At the HSE06@PBE level, calcium sulphate (space group No. 216) shows a computed smallest direct gap of 6.683 eV.
According to WC, a (100)-oriented surface of NiCo2Fe (space group No. 119) (7.0 Å film) has a density of states within about 0.2 eV of the Fermi level of 1.093 states/eV per atom, a spin polarisation near the Fermi level of -69.78 % and a largest spin moment on one atom of 2.981 μB.
According to LDA, substitutional Pt on the Cu site in Al4CuRu (space group No. 123) (25% Pt) has a density of states within about 0.4 eV of the Fermi level of 0.369 states/eV per atom.
At the LDA level, ordered Hf0.75Ti1.25N (space group No. 38) shows a density of states within about 0.4 eV of the Fermi level of 0.497 states/eV per atom.
According to WC, the (110) surface of Na2CdPb (space group F-43m) (10.6 Å film) (remark: doubtful) has a density of states within about 0.2 eV of the Fermi level of 0.146 states/eV per atom.
At the PBEsol level, the (11-20) surface of SnGe2SSe2 (space group P3m1) (4.0 Å film) shows a surface energy of 0.24 J/m2.
At the PET-MAD-S 1.6 (machine-learned potential) level, V4TaHf (space group No. 166) shows a volume of 15.6 Å³/atom.
According to r2SCAN, neutral interstitial Cu in indium(III) phosphide (32-atom cell, P-rich) has a formation energy of 2.03 eV.